{"formula": "perovskite-phase SrTiO3 with Sc occupying 1 of the Ti sites and F occupying 1 of the O sites in 4 formula units", "case": "most stable of the configurations tested, unstressed, P1 space group", "xc": "r2SCAN+rVV10", "remark": "not checked against measurements", "effective coordination number of Ti": 5.7, "largest displacement of Ti from its ideal site [Å]": 0.15, "mean bond length of Sc [Å]": 2.061, "shortest bond of Sc [Å]": 2.013, "effective coordination number of Sc": 6, "largest displacement of Sc from its ideal site [Å]": 0.08}
{"formula": "acetic acid adsorbed on hydroxylated monoclinic HfO2(-111), with 2.3 terminal OH and 2.3 bridging OH per nm²", "case": "non-dissociative adsorption, θ = 0.76 nm⁻²", "xc": "r2SCAN+rVV10", "remark": "at best metastable, as a reacted form is lower in r2SCAN+rVV10", "deformation energy of the surface [eV]": 0.48, "deformation energy of the adsorbate [eV]": 0.48, "interaction energy of the deformed adsorbate and surface [eV]": -2.64, "nonlocal dispersion term of the adsorption energy [eV]": -0.29}
{"formula": "reaction RuO(Cp)* → Ru(Cp)* + O* on Ru(10-11)", "xc": "harmonic transition-state theory on optB88-vdW//rev-vdW-DF2", "remark": "the same calculation in rev-vdW-DF2 missed its lab check on barriers", "log10 of the forward rate constant in s⁻¹ (200 °C)": 11.2, "log10 of the forward rate constant in s⁻¹ (300 °C)": 11.5, "log10 of the forward rate constant in s⁻¹ (400 °C)": 11.7, "log10 of the backward rate constant in s⁻¹ (300 °C, per site at unit coverages)": 6.5}
{"formula": "gaseous Co(CH3)(CO)2", "xc": "ωB97M-V//ωB97X-D3(BJ)", "remark": "the singlet is spin-contaminated, so the true gap may be twice this", "energy of the singlet relative to the triplet [kJ/mol]": 46.1}
{"formula": "an isolated pair of neutral He and Sb atoms", "case": "lowest electronic state found, relative to the separate atoms", "xc": "scalar-relativistic PBE0", "remark": "not checked against measurements", "interaction energy (2.4 Å apart) [eV]": 0.446, "interaction energy (2.6 Å apart) [eV]": 0.248, "interaction energy (2.8 Å apart) [eV]": 0.136, "interaction energy (3 Å apart) [eV]": 0.073, "interaction energy (3.25 Å apart) [eV]": 0.032}
{"formula": "the reaction BH* → B* + H* on Ir(211) precovered with 14.6 F per nm²", "case": "1.09 nm² cell", "xc": "rev-vdW-DF2", "remark": "this method missed its lab check on clean surfaces' barriers; the layer rearranges into a higher form than its reference, and a lower one may exist; an adsorbed state may be short-lived; the layer has a lower arrangement that the search missed; the layer rearranges into a lower form than its reference; the products may have a lower form, or attract; the top lies below the separated reactants or products", "reverse activation barrier from the separately adsorbed products [eV]": -0.44}
{"formula": "the gas-phase dissociative electron attachment e⁻ + HfCl2(NH2) → HfCl(NH2) + Cl⁻", "xc": "B2GP-PLYP-D3(BJ)//ωB97X-D3(BJ)", "remark": "not checked against measurements; the spin-orbit correction may lower a closed shell slightly too much", "thermochemical threshold energy at 0 K [eV]": 1.71}
{"formula": "reaction Cu(CH3)* + H* → Cu* + CH4* on Al-terminated θ-CuAl2(001)", "xc": "optB88-vdW//rev-vdW-DF2", "remark": "the same calculation in rev-vdW-DF2 missed its lab check; the saddle is only one stage's, and another may be higher; a lower minimum lies just before the saddle; DFT didn't follow the whole path", "activation barrier from the separately adsorbed reactants [eV]": 0.83}
{"formula": "Si nitride Si-N bond cleavage by HF + H3O⁺ (Si(NH2)3-N(SiH3)2 cluster, water as solvent)", "case": "associative mechanism, not the lowest pathway located, 3 additional explicit waters, preformed etchant complex at 1 mol/L", "xc": "ωB97M-V/SMD//B3LYP-D4", "remark": "this method missed its lab check; ωB97M-V's Si-N barriers are far below those from measured etch rates", "Gibbs energy barrier at 25 °C (largest rise from the reactants or any minimum reached first) [kJ/mol]": 89.4}
{"formula": "Al adatom (single) on Al(111), top layer Al_3Ge in composition", "xc": "transition-state theory on r2SCAN+rVV10", "remark": "not checked against measurements; the added element's arrangement is assumed; only a scale, as the barrier is under 3 kT", "rate per path of hopping in the easiest direction (100 °C) [s⁻¹]": 2.2e+11, "rate per path of hopping in the easiest direction (250 °C) [s⁻¹]": 5e+11, "rate per path of hopping in the easiest direction (400 °C) [s⁻¹]": 8e+11}
{"formula": "S substituting for Co at the coincidence interface of B20 CoSi(001) with two sheets of graphene", "case": "substituting on the most open Co site, one solute atom per 0.77 nm², matched at 4:15 surface cells, rotated by 15°, graphene strained by 0.8% and -3%", "xc": "r2SCAN+rVV10", "remark": "not checked against measurements; an idealized interface, with no sites tried inside the graphene; may not be fully relaxed; the host has moments that may be an artifact; the interface was relaxed in a higher electronic state; the solute relaxes over 1 Å off that site", "segregation energy from a substitutional site in bulk CoSi (negative if bound) [eV]": -4.67}
{"formula": "La4MgIr", "sg": "F-43m", "case": "r2SCAN structure", "xc": "r2SCAN + SOC", "ballistic conductance per area (across the (001) plane) [×10¹⁵ S/m²]": 0.156, "ballistic conductance per area (across the (110) plane) [×10¹⁵ S/m²]": 0.153, "ballistic conductance per area (across the (111) plane) [×10¹⁵ S/m²]": 0.155}
{"formula": "aluminum-doped 4H-SiC (P6_3mc) containing 1.0×10²¹ cm⁻³ of substitutional Al_Si (2.08% of that sublattice)", "case": "ordered neutral h-site dopants, 4 C neighbors, undoped-host lattice (r2SCAN), site sym. 3m, w/o SOC", "xc": "TASK on r2SCAN geometries", "remark": "not checked against measurements; another form is close in energy, and other methods may prefer it", "shift of the valence band edge on doping (aligned at the host's cores) [eV]": 0.063, "spectral weight kept by the valence band edge [%]": 96, "share of the valence band edge on Al [%]": 1.2, "shift of the conduction band edge on doping (aligned at the host's cores) [eV]": 0.059, "spectral weight kept by the conduction band edge [%]": 99, "share of the conduction band edge on Al [%]": 0.6}
{"formula": "a-InGaZnO4 with OH coverage of 6.9 nm⁻²", "case": "surface O atom (bonded to Zn and Ga, and to Si of the adsorbate; 0.4 Å below the adsorbate-free surface's top heavy atom) beside reacted SiHCl3 (split into Cl2HSi (on O) and Cl (on Ga)), coverage = 0.86/nm2", "xc": "PBEsol ΔSCF on r2SCAN+rVV10 geometries", "remark": "its lab check passed, but had no case like this; one small patch, and a learned potential made the glass; the surface is metastable, as it has a lower form; other products may be lower", "core-level O 1s binding energy (from the vacuum level of the adsorbate-free surface, calibrated to one measured line) [eV]": 536.66, "core-level O 1s binding-energy shift (relative to the substrate's own line) [eV]": 2.02}
{"formula": "gaseous SiH3(nPr)", "case": "name: propylsilane", "xc": "ωB97M-V//ωB97X-D3(BJ)", "remark": "not checked against measurements", "vertical ionization energy [eV]": 10.68, "adiabatic ionization energy [eV]": 9.63}
{"formula": "dissociation of Al(CH3CH(CH2)CH3)Cl* into Al(CH3CH(CH2)CH3)* and Cl* on Al/Rh-terminated RhAl(110)", "xc": "rev-vdW-DF2", "remark": "this method missed its lab check", "activation barrier from the adsorbed reactant [eV]": 0.12}
{"formula": "gaseous IrOI", "case": "name: iodooxoiridium", "xc": "ωB97X-D3(BJ)", "remark": "a ground state's spin is unsure", "Ir-O distance [Å]": 1.662, "Ir-I distance [Å]": 2.463, "I-Ir-O angle [degrees]": 139}
{"formula": "gaseous RuS", "case": "name: ruthenium monosulfide", "xc": "PBE0-D3(BJ)//ωB97X-D3(BJ)", "remark": "not checked against measurements; a ground state's spin is unsure", "adiabatic ionization energy [eV]": 8.31}
{"formula": "AlN", "sg": "No. 186", "case": "wurtzite, equibiaxial tensile strain in the (0001) plane, out-of-plane stress relaxed", "xc": "r2SCAN meta-GGA", "mean in-plane true stress (at 7.5% biaxial strain) [GPa]": 25.2, "mean in-plane true stress (at 7.8% biaxial strain) [GPa]": 24.9, "mean in-plane true stress (at 8% biaxial strain) [GPa]": 7.47}
{"formula": "gaseous Ir(O2CH)⁻", "case": "doublet, rearranged, anion of: (formato)iridium", "xc": "ωB97X-D3(BJ)", "remark": "a ground state's spin is unsure", "zero-point energy [eV]": 0.618, "lowest harmonic wavenumber [cm-1]": 136, "highest harmonic wavenumber [cm-1]": 2944}
{"formula": "Si(100)-(2×1), with one H on each dimer atom", "case": "Al atom (in C2H6Al; bonded to 2 C, and to Si of the surface) of the adsorbed product of the step Si-H* + AlMe3 → Si-AlMe2* + CH4, coverage 0.85 per nm²", "xc": "HSE06 ΔSCF on r2SCAN+rVV10 geometries", "remark": "its lab check passed, but had no case like this; its calibration, in a metal, may not carry over; the product may have lower forms", "core-level Al 2p3/2 binding energy (from the vacuum level of the adsorbate-free surface, calibrated to one measured line) [eV]": 78.06}
{"formula": "unpassivated clean GaN(10-10) surface", "case": "reaction Ga(CH3)3(g) → Ga(CH3)2* + CH3* (dissociative adsorption; Ga(CH3)2 goes to the N atom and CH3 to the Ga atom) at two top atoms that surface each other across a trough (bare Ga and bare N), in-plane supercell area 1.32 nm²", "xc": "HSE06-D3(BJ)//r2SCAN+rVV10", "remark": "not checked against measurements", "adsorption energy before reaction (negative if bound) [eV]": -1.79, "reaction energy (from the separated reactants to the product) [eV]": -2.12}
{"formula": "aqueous-phase rupture of the Si–O linkage by the HF2⁻ ion in gallium silicate modeled as the cluster Si(OH)3-OGa(OH)2(H2O)", "case": "with 3 extra explicit water molecules and 1 M etchant, via an associative route", "xc": "LC-ωPBE-D3(BJ)/SMD//B3LYP-D4", "remark": "this method missed its lab check; the change with temperature is unreliable; the metal has fewer neighbors than in many solids, so may react far more easily than its film; the metal may hold too few waters; forms with a further bridge, which can be much lower, were left out", "log10 of the Eyring rate per bond in s⁻¹ (80 °C, 1 mol/L of etchant)": 5.9}
{"formula": "wurtzite Al0.75Sc0.25N co-doped with Zn (8.33% of cation sites) and Ti (8.33% of cation sites)", "case": "no applied stress, one SQS realization with cell contents Al28Sc12Ti4Zn4N48", "xc": "r2SCAN+rVV10", "density [g/cm³]": 3.645, "effective polar phonon frequency (perpendicular to c) [cm-1]": 599, "effective polar phonon frequency (along c) [cm-1]": 481}
{"formula": "SiClF(ads) → SiCl(ads) + F(ads) on Si-terminated NiSi2(111)", "xc": "r2SCAN+rVV10//rev-vdW-DF2", "remark": "not checked against measurements", "reaction energy (each species adsorbed separately) [eV]": -0.21}
{"formula": "isolated neutral W–Ir atom pair", "case": "lowest state found, a positive value means Ir is the positive end of the dipole", "xc": "scalar-relativistic r2SCAN", "dipole moment (1.6 Å apart) [D]": -0.96, "dipole moment (1.8 Å apart) [D]": -1.45, "dipole moment (2 Å apart) [D]": -2.05}
{"formula": "amorphous In-Zn-O with In:Zn = 2:1", "case": "Zn atom (neighbours O at 1.96, 2.02, 2.02 and 2.20 Å; nearest metal Zn at 2.81 Å; 2.32 Å from the defect) at an O vacancy (charge +1; the missing O was bonded to 2 In and 2 Zn; nearest metals In at 1.8 Å, Zn at 2.3 Å, Zn at 2.6 Å, In at 2.6 Å and Zn at 3.3 Å)", "xc": "HSE06 on r2SCAN geometries", "remark": "not checked against measurements; a learned potential made the glass; it may ionize in a larger cell; the isotropic part lacks core polarization; this form is never the stable one in HSE06", "isotropic ⁶⁷Zn hyperfine coupling [MHz]": 8.8, "principal ⁶⁷Zn hyperfine value (smallest in size) [MHz]": 0.6, "principal ⁶⁷Zn hyperfine value (middle in size) [MHz]": 7.2, "principal ⁶⁷Zn hyperfine value (largest in size) [MHz]": 18.5}
{"formula": "CHF3 adsorbed on Cl-terminated Ge(100)-(2×1) with one Cl per dimer atom", "case": "non-dissociative adsorption, θ = 0.78 nm⁻²", "xc": "RPBE-D3//r2SCAN+rVV10", "remark": "not checked against measurements", "adsorption energy (negative if bound) [eV]": -0.13}
{"formula": "anatase TiO2", "case": "V_Ti-mediated Si_Ti diffusion, path: the lowest for long-range travel along one line, charge -4", "xc": "HSE06 hybrid DFT", "remark": "a rival form or path lies close; not checked against measurements", "lowest principal value of the saddle's elastic dipole less the ground state's orientation average (positive if it expands the crystal) [eV]": -4.1, "middle principal value of the saddle's elastic dipole less the ground state's orientation average (positive if it expands the crystal) [eV]": -3.9, "highest principal value of the saddle's elastic dipole less the ground state's orientation average (positive if it expands the crystal) [eV]": 11.6}
{"formula": "polar orthorhombic (Pca21) HfO2 with Y on 6.25% of the cation sites, Ti on 3.12% of the cation sites and compensating vacancies on 1.56% of the O sites", "case": "stress-free, one quasi-random Hf29Y2TiO63 cell, uniform polarization reversal through the tetragonal structure", "xc": "r2SCAN+rVV10", "remark": "the tetragonal structure is distorted", "volume per cation site (at the transition state) [Å³]": 33.36, "theoretical band gap (at the transition state) [eV]": 3.26}
{"formula": "GaP", "case": "interstitial hydrogen atom, charge -1, atom: Ga with 1 H at 1.73 Å and 4 P at 2.35 to 2.68 Å, 1.7 Å from the defect", "xc": "HSE06 ΔSCF on r2SCAN geometries", "remark": "such values missed their lab check, which had only other elements", "core-level Ga 2p binding-energy shift (relative to the perfect crystal) [eV]": -0.79}
{"formula": "gas-phase dissociation SiMe3(CF3) → SiMe3 + CF3", "xc": "PBE0-D3(BJ)//ωB97X-D3(BJ)", "remark": "not checked against measurements", "bond dissociation energy at 0 K [eV]": 3.77}